Rb2SnCl2Br4 [C2/m, monoclinic]
functional: DFT-r2SCAN
ΔH_f: -1.60 eV atom⁻¹

In2AlPSb2 [P3m1, trigonal]
functional: r2SCAN+D3(BJ)
remark: doubtful: it includes the strain energy of another functional's geometry
ΔH_f: -0.25 eV atom⁻¹

ScCu2YO4 [P-3m1, trigonal]
functional: r2SCAN+D3(BJ)-ATM
ΔH_f: -2.57 eV atom⁻¹

cesium tin bromide (CsSnBr3) [R-3c, rhombohedral]
functional: DFT-HSE06
ΔH_f: -1.35 eV atom⁻¹

ScAu2Si2 [I4/mmm, tetragonal]
functional: DFT-HSE06
ΔH_f: -0.40 eV atom⁻¹

Cs5HBr3F [Cm, monoclinic]
functional: optPBE-vdW
ΔH_f: -1.84 eV atom⁻¹

scandium(III) sulfide (Sc2S3) [C2/c, monoclinic]
functional: DFT-PBEsol
ΔH_f: -1.97 eV atom⁻¹
lab value: Sc2S3 (Fddd): formation enthalpy = -1171.5 kJ/mol, or -2.4284 eV/atom (298 K)

Ti2TaAl3 [Cmmm, orthorhombic]
functional: WC
remark: doubtful: it includes the strain energy of another functional's geometry
ΔH_f: -0.36 eV atom⁻¹

PdTl2F6 [Fm-3m, cubic]
functional: BLYP
ΔH_f: -1.80 eV atom⁻¹

Ta2NbV3C3 [P3m1, trigonal]
functional: PET-OMat-S (machine-learned potential)
ΔH_f: -0.50 eV atom⁻¹

Ta4Pt [R-3m]
functional: PET-OMat-S (machine-learned potential)
ΔH_f: -0.19 eV atom⁻¹

AuCd2AlS4 [I-42m]
functional: DFT-r2SCAN
ΔH_f: -0.78 eV atom⁻¹

Cu2CdSiS2TeSe [P1, triclinic]
functional: DFT-PBEsol
ΔH_f: -0.38 eV atom⁻¹

PbSi2Ge2 [Cm]
functional: PET-MAD-S 1.6 (machine-learned potential)
ΔH_f: 0.18 eV atom⁻¹

CoNi2IrAl4 [Pmmm, orthorhombic]
functional: DFT-r2SCAN
ΔH_f: -0.72 eV atom⁻¹

Cd7S4Te2Se [Imm2]
functional: PET-MAD-S 1.6 (machine-learned potential)
ΔH_f: -0.73 eV atom⁻¹